crystal; space group; system; functional; remark; result
monoclinic zirconia; -; ruthenium-for-zirconium substitution, total magnetic moment 1 μB for q = -1 and 0 μB for q = -2; r2SCAN; -; "configuration-coordinate difference ΔQ between the q = -1 and q = -2 equilibrium geometries 2.19 amu^½ Å; largest shift in atomic position between the relaxed -1 and -2 charge states 0.17 Å"
β-silicon nitride; -; osmium-for-silicon substitution, net magnetization 1 μB (q = -1), 0 μB (q = -2), metastable geometry for q = -1; DD-r2SCAN; "one charge is never the lowest (negative U); the spin is unsure"; "configuration-coordinate difference ΔQ between the q = -1 and q = -2 equilibrium geometries 2.42 amu^½ Å; largest shift in atomic position between the relaxed -1 and -2 charge states 0.16 Å"
silicon (Si); -; complex formed by substitutional arsenic and substitutional carbon, total magnetic moment 0 μB for q = +1 and 1 μB for q = 0; HSE06; the pair isn't bound at some charges; "configuration-coordinate difference ΔQ between the q = +1 and q = 0 equilibrium geometries 3.47 amu^½ Å; largest shift in atomic position between the relaxed +1 and 0 charge states 0.52 Å"
α-quartz silica; P3221; iridium-for-silicon substitution, total magnetic moment 2 μB for q = -1 and 1 μB for q = -2; HISS; -; "configuration-coordinate difference ΔQ between the q = -1 and q = -2 equilibrium geometries 3.24 amu^½ Å; largest shift in atomic position between the relaxed -1 and -2 charge states 0.39 Å"
beta-gallium oxide; -; arsenic-for-oxygen substitution, on O bonded to 3 Ga at 1.91 Å on average, magnetization 0 μB per cell at charge +1 and 1 μB per cell at charge 0, not the lowest-energy form at charge +1; r2SCAN; one charge is never the lowest (negative U); "configuration-coordinate difference ΔQ between the q = +1 and q = 0 equilibrium geometries 4.76 amu^½ Å; largest shift in atomic position between the relaxed +1 and 0 charge states 0.68 Å"
baddeleyite-type hafnium oxide; -; sulfur-for-oxygen substitution, oxygen site having 3 hafnium neighbours, mean distance 2.08 Å, excess of spin-up over spin-down worth 0 μB at charge +2 and 1 μB at charge +1; HSE06; "it has rearranged away from the named sites; one charge is never the lowest (negative U)"; "configuration-coordinate difference ΔQ between the q = +2 and q = +1 equilibrium geometries 4.21 amu^½ Å; largest shift in atomic position between the relaxed +2 and +1 charge states 0.40 Å"
diamond (carbon); -; substitutional mercury, total magnetic moment 3 μB for q = +1 and 2 μB for q = 0; HISS; the spin is unsure; "configuration-coordinate difference ΔQ between the q = +1 and q = 0 equilibrium geometries 0.94 amu^½ Å; largest shift in atomic position between the relaxed +1 and 0 charge states 0.06 Å"
4H-SiC; P63mc; Mg on Si's site next to a vacancy of C, on the hexagonal site of C and the quasi-cubic site of Si, net spin 0 μB at charge 0 and 1 μB at charge -1; r2SCAN; -; "configuration-coordinate difference ΔQ between the q = 0 and q = -1 equilibrium geometries 1.32 amu^½ Å; largest shift in atomic position between the relaxed 0 and -1 charge states 0.13 Å"
interstitial O near the interface of amorphous SiO2 on amorphous InGaZnO4; -; 1.1 Å into the amorphous InGaZnO4 from interface 2, bonded to 3 In at charge +2, bonded to 1 Ga + 2 Zn at charge -2; HSE06; "one site in one model; a metastable level; the glass itself may hold the carrier; the defect moves or rebonds away from this site; this method missed its lab check; includes rebonding"; configuration-coordinate difference ΔQ between the 0 and -1 charge states 18.7 amu^½ Å
zinc-blende GaP; F-43m; Ru on Ga's site, net spin 0 μB at charge +1 and 1 μB at charge 0; DD-r2SCAN; -; "configuration-coordinate difference ΔQ between the q = +1 and q = 0 equilibrium geometries 2.00 amu^½ Å; largest shift in atomic position between the relaxed +1 and 0 charge states 0.14 Å"
hafnon (hafnium silicate); -; oxygen monovacancy, total magnetic moment 0 μB for q = 0 and 1 μB for q = -1; DD-r2SCAN; one charge is never the lowest (negative U); "configuration-coordinate difference ΔQ between the q = 0 and q = -1 equilibrium geometries 6.07 amu^½ Å; largest shift in atomic position between the relaxed 0 and -1 charge states 0.42 Å"
an O dangling bond (backed by three Hf) near the interface of amorphous HfO2 on monolayer WS2; -; 1.5 Å into the amorphous HfO2 from interface 2; HSE06+D3(BJ); "one site in one model; a metastable level; the defect moves or rebonds away from this site; this method missed its lab check; includes rebonding"; configuration-coordinate difference ΔQ between the +1 and 0 charge states 5.1 amu^½ Å